* Co$_3$Fe$_4$Ni (R$\bar{3}$m), V$_{Ni}^{×}$ center, supercell size: 32 atoms: r2SCAN N(E) within ~0.4 eV of E$_F$ 0.639 states/eV per atom, spin polarization near E$_F$ -58.34 %, total magnetization of the cell 72.97 μB, maximum spin magnetic moment on a single atom 3.165 μB
* SeZr (P6$_3$/mmc): HISS+SOC N(E) within ~0.4 eV of E$_F$ 0.262 states/eV per atom
* Fe$_3$Ru$_3$V$_2$ (R3m), Os$_{Fe}$ center (next to 1 Fe, 7 Ru and 6 V), 1 of 12 replaced: OFR2 N(E) within ~0.4 eV of E$_F$ 0.813 states/eV per atom, spin polarization near E$_F$ -1.82 %, total magnetization of the cell 30.67 μB, maximum spin magnetic moment on a single atom 2.887 μB
* fluorite-type CoSi$_2$ (Fm$\bar{3}$m), Ge$_{Co}$ center, 1 of 8 replaced: HSE06 N(E) within ~0.4 eV of E$_F$ 0.157 states/eV per atom
* CoGe$_2$NiZr$_2$ (Pmc2$_1$): r2SCAN N(E) within ~0.4 eV of E$_F$ 0.629 states/eV per atom
* Ni$_2$Si$_4$Ti$_3$ (C2/m), Ag$_{Ni}$ center, 1 of 8 replaced: optPBE-vdW N(E) within ~0.4 eV of E$_F$ 0.538 states/eV per atom
* B$_4$Zr$_3$ (Immm), H$_{i}^{×}$ center, supercell size: 35 atoms: r2SCAN N(E) within ~0.4 eV of E$_F$ 0.360 states/eV per atom
* ordered Y$_2$AgIn$_{0.5}$Ga$_{0.5}$ (R$\bar{3}$m): HSE06 N(E) within ~0.4 eV of E$_F$ 0.509 states/eV per atom
* Sr4Pd5Zn3 (P-6m2): r2SCAN N(E) within ~0.4 eV of E$_F$ 0.365 states/eV per atom
* Ag$_3$Au$_7$ (P$\bar{1}$), Ag$_{Au}^{×}$ center (site 1 of 4), supercell size: 30 atoms: HSE06 N(E) within ~0.4 eV of E$_F$ 0.216 states/eV per atom
* InNiSb (F$\bar{4}$3m), Sb$_{Ni}^{×}$ center, supercell size: 24 atoms: optB88-vdW (remark: doubtful) N(E) within ~0.4 eV of E$_F$ 0.458 states/eV per atom
* Ca$_2$Pt$_3$Si$_4$Ta (P$\bar{4}$m2): r2SCAN N(E) within ~0.4 eV of E$_F$ 0.372 states/eV per atom